DFT results

H_i near Al2O3/In-terminated InP(001) (9.1 Å into the InP from interface 1, the upper cation-terminated (001) face of InP against Al2O3, bonded to 1 P at charge +1, bonded to 1 In at charge -1) was studied in r2SCAN (remark: one site in one model; one charge is only metastable; the same calculation in HSE06 missed its lab check), where its (+1/0) charge transition level above the VBM of InP equals 1.25 eV.

Ordered Cr-for-W substitution (1 per 16 W sites) in W in Im-3m (neutral W15Cr cell of symmetry Pm-3m) was studied in r2SCAN (remark: good to about 1 Å³), where its volume change per Cr atom relative to the pure host equals -3.9 Å³.

Within PBEsol + Landauer transport, manganese at a Σ3 (112)[1-10] symmetrical tilt grain boundary in face-centered cubic copper (substituting for Cu, 3.19 solute atoms per nm²) (remark: the same calculation in r2SCAN missed its lab check on pure metals' clean boundaries; what a magnetic solute adds depends strongly on the functional; may not be converged) is found to have an increase in resistance-area product over the clean boundary of 0.113 fΩ m², an ASR (area-specific resistance) of 0.217 fΩ m², a mean electron reflectance of 19.7 % and a Landauer G/A of 0.9062 ×10¹⁵ S/m².

the aqueous cleavage of the Nb-O bond of NbO(OH)2-ONbO(OH)2 (a cluster model of Nb2O5) by H3PO4 (3 further explicit waters, etchant at 1 mol/L, an alternative to the lowest path found, a path on which the metal first binds the new group) was studied in LC-ωPBE-D3(BJ)/SMD//B3LYP-D4 (remark: this method missed its lab check; rough, as a constrained structure stands in for a saddle; the metal has fewer neighbors than in many solids, so may react far more easily than its film; the metal may hold too few waters; ωB97M-V's barriers on metals are below measured ones; forms with a further bridge, which can be much lower, were left out), where its activation free energy at 25 °C (largest rise from the reactants or any earlier minimum) equals 42.5 kJ mol⁻¹.

Within LC-ωPBE-D3(BJ)/SMD//B3LYP-D4, the TiF3-NHTi(OH)3 + HF2⁻ reaction in water (Ti–N cleavage, cluster model of an oxidized Ti nitride surface) (3 further explicit waters, etchant at 1 mol/L, an alternative to the lowest path found, a path on which the metal first binds the new group) (remark: this method missed its lab check; rough, as a constrained structure stands in for a saddle; the metal has fewer neighbors than in many solids, so may react far more easily than its film; the metal may hold too few waters; ωB97M-V's barriers on metals are below measured ones; forms with a further bridge, which can be much lower, were left out) is found to have an activation free energy at 25 °C (largest rise from the reactants or any earlier minimum) of 52.5 kJ mol⁻¹.

Fe on Ga's site next to P on N's site in wurtzite GaN in P63mc (charge +1, spin 2, about C3v symmetry, nucleus: Ga with 3 N at 1.92 to 1.93 Å and 1 P at 2.26 Å, 3.71 Å from the atom with the most spin, mean of 3 alike) was studied in PBEsol on HSE06 geometries (remark: may be spin-contaminated), where its e²qQ/h for ⁶⁹Ga equals 17.9 MHz and its Voronoi atomic spin population ρ equals 0.019 electrons.

An O atom (bonded to 3 In and 1 Zn; 3.62 Å from the defect) at an O vacancy (charge 0; the missing O was bonded to 1 In and 3 Zn; nearest metals In at 1.9 Å, Zn at 2.0 Å, Zn at 2.3 Å, Zn at 2.4 Å and In at 2.9 Å) in amorphous In-Zn oxide (In:Zn = 1:1) was studied in r2SCAN (remark: such values missed their lab check; a learned potential made the glass; it may ionize in a larger cell), where its ¹⁷O C_Q equals 2.63 MHz and its quadrupolar asymmetry parameter η_Q equals 0.36.

Within PBEsol on rescaled r2SCAN geometries, the bound Cl–vacancy pair, with the vacancy on the B site, in NbB2 in P6/mmm (Cl next to 1 B, including the vacancy's formation, Cl taken from HCl with release of H2, removed B referred to the pure element) (remark: not checked against measurements; the real crystal is probably full of vacancies, unlike this ideal one) is found to have a heat of solution without zero-point correction of 8.93 eV and a solution energy with zero-point vibrational energy (ZPVE) evaluated at the r2SCAN level of 8.93 eV.

AlCpI2 adsorbed on Al-terminated Ni2Al3(10-11) was studied in r2SCAN+rVV10//rev-vdW-DF2 (remark: the same calculation in rev-vdW-DF2 missed its lab check; an adsorbate's ring lies on the surface, and has nearly left its metal; some starts fell apart, so it may be short-lived), where its adsorbate binding energy (negative = attractive) equals -2.79 eV and its formation energy w.r.t. Al(s) + CH4(g) + HI(g) + H2(g) equals 1.65 eV.

Within r2SCAN+rVV10, the reaction GeH4(g) + Cl* → GeH3* + HCl(g) (exchange with a surface group; the two bonds swap partners) at a surface Sn atom next to Ge on Ge(001)-(2×1)-Cl surface (2.56 nm² cell) is found to have a TS distance between the Ge and Sn atoms that become bonded of 2.96 Å, a TS distance between the H and Cl atoms that become bonded of 1.94 Å, a TS bond length of the Ge–H bond that is cleaved of 1.72 Å, a TS bond length of the Sn–Cl bond that is cleaved of 3.29 Å and a lower bound on the TS imaginary frequency of 435 1/cm.

Ir on Al's site in alpha-Al2O3 in R-3c (charge +1, spin 1/2, about C3 symmetry, nucleus: Al with 6 O at 1.83 to 2.01 Å, 2.85 Å from the atom with the most spin, mean of 3 alike) was studied in PBEsol on HSE06 geometries (remark: the isotropic part lacks core polarization), where its ²⁷Al Fermi contact coupling A_iso equals 7.27 MHz and its axial part b of the aluminum-27 hyperfine interaction (A∥ = A_iso + 2b) equals 0.95 MHz.

The removal of one surface atom as CO(g) on diamond(100)-(2×1), with one H on each dimer atom, after adsorbing 7.9 O per nm² (1.01 nm² cell) was studied in RPBE//r2SCAN+rVV10 (remark: not checked against measurements; an upper bound), where its removal energy of the most easily removed site found, with surface species providing any ligands equals 3.57 eV.

Within r2SCAN+rVV10, a 5-atom Nb cluster on bare β-Mo2N(001) (unreacted with the surface) (remark: this method missed its lab check; the slab's magnetism may be an artefact) is found to have a total energy difference, heaped or upright configuration minus flat-lying configuration of -0.18 eV.

A pair made of an Y substitutional on Al and a Li substitutional on Al in AlN (charge -2, atom: N with 2 Al at 1.78 Å, 1 Li at 2.03 Å and 1 Y at 2.08 Å, 2.0 Å from the defect) was studied in r2SCAN ΔSCF (remark: such values missed their lab check), where its N 1s core-level shift relative to the perfect crystal equals -2.63 eV, its initial-state N 1s binding-energy shift with respect to the pristine crystal equals -2.39 eV and its final-state term of the N 1s CLS (referenced to the defect-free bulk) equals -0.24 eV.

Within r2SCAN, an O atom (bonded to 2 Ga and 1 Zn; 3.18 Å from the defect) at an O vacancy (charge 0; the missing O was bonded to 1 Ga and 2 Zn; nearest metals Ga at 1.4 Å, Zn at 1.5 Å, Zn at 1.8 Å, Ga at 3.3 Å and Ga at 3.4 Å) in Ga-Zn-O in the amorphous phase (Ga:Zn at. ratio 1:1) (remark: not checked against measurements; a learned potential made the glass; with the core hole its sign may differ) is found to have an O 1s BE shift (initial state only) vs. mean O BE of the defect-free film of 0.21 eV and an initial-state oxygen 1s core-electron binding energy minus that of the same atom without the defect of 0.10 eV.

Within rev-vdW-DF2, the reaction HCOOH* → HCO* + OH* on Ru(0001) precovered with 1.3 dmpd per nm² (1.59 nm² cell, dmpd: 2,4-dimethylpentadienyl) (remark: this method missed its lab check on clean surfaces' barriers; any barrier to entering the layer is left out) is found to have an E_a,app (from the gas-phase reactant) of -0.57 eV.

Cd on Ge's site in rutile GeO2 in P42/mnm (charge 0, spin 1, about D2h symmetry, nucleus: Ge with 6 O at 1.84 to 1.91 Å, 3.48 Å from the atom with the most spin, mean of 4 alike) was studied in HSE06, where its ⁷³Ge NQCC (eQV_zz/h) equals 25.3 MHz, its electric field gradient asymmetry parameter equals 0.42, its Voronoi atomic spin population ρ equals -0.001 electrons, its s-projected spin magnetization within the atom's PAW sphere equals -0.002 electrons, its atomic p spin population ρ_p (PAW sphere) equals -0.001 electrons and its d-projected spin magnetization within the atom's PAW sphere equals 0.002 electrons.

a Ga dangling bond with three N back-bonds plus an added S atom near the interface between SiO2 and the polar faces of GaN (0.7 Å into the GaN from interface 1, the Ga face, (0001), of GaN against SiO2) was studied in HSE06 (remark: one site in one model; one charge is only metastable; a lower structure may be missing; the passivant also bonds to other atoms; includes a wider rearrangement of the stack; its depth differs with its charge; this method missed its lab check), where its (+3/+2) charge transition level above the VBM of GaN equals -0.18 eV.

The etch step (*Ge)(*Si)(*SiCl)GeCl + Cl(g) → (*Si)(*SiCl)GeCl2 + *Ge• (Cl• breaking the Ge-Ge back bond) on Si0.5Ge0.5(100)-(2×1) with its dimer atoms each bearing one Cl (at a site where one Ge atom starts bonded to Cl at 2.16, Si at 2.41, Si at 2.47, Ge at 2.44 Å, 1.22 nm² cell) was studied in HSE06-D3(BJ)//r2SCAN+rVV10 (remark: this method missed its lab check on barriers; a structure isn't fully relaxed; its electronic state is in doubt; one random arrangement of the alloy; other bonds change too; semilocal DFT tends to lower or remove radicals' barriers; the saddle may be that of another motion), where its forward barrier measured from an intermediate equals 0.38 eV, its reverse reaction barrier with an intermediate as the initial state equals 1.25 eV and its overall barrier (largest rise from any state to a later one) equals 0.38 eV.

Within r2SCAN+rVV10, Sc-doped polar orthorhombic ZrO2 (Pca2₁) with Sc on 12.5% of cation sites and charge-compensating vacancies on 3.12% of O sites ((001) film at +2% biaxial strain, one quasi-random Zr28Sc4O62 cell, uniform polarization reversal through the tetragonal structure) (remark: the polar phase is strongly distorted; the tetragonal structure is distorted) is found to have a saddle-point volume per cation site of 34.76 Å³ and a calculated E_g (at the transition state) of 4.3 eV.

An H atom (neighbours Ga at 1.55 Å (which has 3 O); nearest O at 2.56 and 2.57 Å) at interstitial H (charge -1; as H on metal; nearest metals Ga at 1.5 Å, Ga at 2.5 Å, Ga at 2.8 Å, Ga at 2.9 Å and Ga at 2.9 Å) in Ga-Zn-O in the amorphous phase (Ga:Zn at. ratio 5:1) was studied in LAK on r2SCAN geometries (remark: such values missed their lab check, which had only other elements; a learned potential made the glass; usually not the lowest form at this charge; includes a lasting rearrangement of the glass), where its NQCC C_Q for ²H equals 0.087 MHz and its quadrupolar asymmetry parameter η_Q equals 0.06.

A metal with a share of the trapped electrons at interstitial H (charge -1; with two electrons trapped on metals) in amorphous oxide with a metal composition of In:Ga:Zn = 1:3:2 was studied in r2SCAN (remark: such values missed their lab check, which had only other elements; a learned potential made the glass; some sites may ionize in a larger cell; some sites include a lasting rearrangement of the glass; most sites are probably less stable than at charge +1), where its ¹¹⁵In C_Q magnitude (mean of 27 In sites) equals 312 MHz, its lowest absolute value of C_Q(¹¹⁵In) across 27 sites occupied by indium equals 106 MHz, its largest absolute ¹¹⁵In quadrupole coupling constant C_Q among 27 sites where the atom is In equals 508 MHz, its 1σ variation over 27 In sites in the unsigned ¹¹⁵In NMR quadrupolar coupling C_Q equals 103 MHz, its mean absolute nuclear quadrupole coupling constant C_Q of indium-115 across the 7 sites with 3 bonded oxygen neighbours equals 313 MHz and its mean absolute nuclear quadrupole coupling constant C_Q of indium-115 across the 13 sites with 4 bonded oxygen neighbours equals 305 MHz.

Within ωB97X-D3(BJ), the gas-phase formation of BCl(CH3)2 and Si(CH3)4 from B(CH3)3 and SiCl(CH3)3 via ligand exchange is found to have a r(B–Cl) for the bond formed in the first product of 1.78 Å, a Mayer bond order (MBO) of the newly formed B–Cl bond in the first product of 1.27, a Hirshfeld partial charge on the B atom of the first product of 0.20 e, a length of the newly formed Si–C bond in the second product of 1.88 Å, a MBO of the newly formed Si–C bond in product 2 of 1.12 and a Hirshfeld charge at the Si center of the second product of 0.39 e.

An O atom (in C3H7O; bonded to C, and to Ti of the surface) of the adsorbed product of the step Ti(OiPr)4 → Ti(OiPr)3* + OiPr* on TiN(100) (clean surface) (coverage 0.86 per nm²) was studied in r2SCAN ΔSCF on r2SCAN+rVV10 geometries (remark: not checked against measurements; not fully relaxed in its magnetic state; the product may have lower forms; the hole is probably overscreened in this small cell), where its core-level O 1s binding-energy shift (relative to O bonded to C and Ti in gaseous Ti(OiPr)4, after adding the adsorbate-free surface's work function) equals -2.30 eV and its final-state (screening) part of the O 1s shift (relative to O bonded to C and Ti in gaseous Ti(OiPr)4, after adding the adsorbate-free surface's work function) equals -1.79 eV.

N on C's site with added H near the interface of nitrided SiO2 on the polar faces of 4H-SiC (6.4 Å into the 4H-SiC from interface 1, the Si face, (0001), of 4H-SiC against nitrided SiO2) was studied in HSE06 (remark: one site in one model; a metastable level; the passivant doesn't stay bonded at the defect; this method missed its lab check), where its +1/0 CTL referenced to the 4H-SiC VBM equals 0.46 eV.

Within transition-state theory with Eckart tunneling on r2SCAN-D4//ωB97X-D3(BJ), the protolytic elimination of CH4 from W(CH3)6 + HBr to form W(CH3)5Br in the gas phase (remark: the same calculation in ωB97M-V missed its lab check on rates) is found to have a log₁₀ of the rate coefficient in cm³ molecule⁻¹ s⁻¹ at 100 °C in the high-pressure limit of -18.6, a log₁₀ of the rate coefficient in cm³ molecule⁻¹ s⁻¹ at 200 °C in the high-pressure limit of -17.6, a log₁₀ of the rate coefficient in cm³ molecule⁻¹ s⁻¹ at 300 °C in the high-pressure limit of -17.0 and a log₁₀ of the rate coefficient in cm³ molecule⁻¹ s⁻¹ at 400 °C in the high-pressure limit of -16.5.

A free-standing 1.43 nm thick (112) film of Pt2Si in I4/mmm (7 atomic layers) was studied in r2SCAN, where its relaxed interlayer distance between layers 1 and 2 from the top equals 1.979 Å, its relaxed interlayer distance between layers 2 and 3 from the top equals 2.015 Å and its relaxed interlayer distance between layers 3 and 4 from the top equals 2.020 Å.

An ordered monolayer of the thiol C10H5F17S (R-SH → RS* + H*, R = 1H,1H,2H,2H-perfluorodecyl, H* on a surface anion) on pristine (010) surface of β-Ga2O3 was studied in BEEF-vdW on rev-vdW-DF2 geometries (remark: this kind of calculation missed its lab check), where its energetically most favourable coverage on a per-molecule basis, of 1.46 and 2.91 equals 1.46 molecules/nm².

phosphorus in place of an titanium atom in amorphous Ti35Al15N50 (mean over sites) was studied in RPBE on r2SCAN geometries (remark: not checked against measurements; a learned potential made the glass; some hops don't start from their lowest state; sites were chosen for an easy hop of the host's atom), where its E_m (hop into adjacent Ti vacancy) equals 0.90 eV.

An Os substitutional on Ga in GaP (charge 0, spin 1/2, about C3v symmetry, nucleus: P with 4 Ga at 2.36 Å, 5.88 Å from the atom with the most spin, mean of 3 alike) was studied in DD-PBE0 on HSE06 geometries (remark: the isotropic part lacks core polarization), where its ³¹P Fermi contact hyperfine constant equals 46.7 MHz and its b(³¹P) (A∥ = a + 2b) equals 3.60 MHz.

a short-circuited TiN(111)/ZrO2(001)/TiN(111) capacitor with a polar Pca2_1 film and Ti-terminated electrodes (8 cation planes thick, rock-salt TiN strained to fit the film, abrupt single-domain model, polarization counted from cubic fluorite, with 1/2 O removed and 1/2 F added for each outermost cation at its top interface, polarized toward the top interface) was studied in RPBE on r2SCAN+rVV10 geometries (remark: not checked against measurements), where its internal electric field along the film normal (positive along the polarization) equals -0.8 MV/cm.

Within B2GP-PLYP-D3(BJ)//ωB97X-D3(BJ), gaseous NiH(iPr-amd) (name: (N,N'-diisopropylacetamidinato)hydridonickel) (remark: not checked against measurements) is found to have a vertical ionization energy of 7.61 eV, a vertical electron affinity of 1.33 eV, an EA (adiabatic) of 1.59 eV and a vertical detachment energy (VDE) of the anion of 1.73 eV.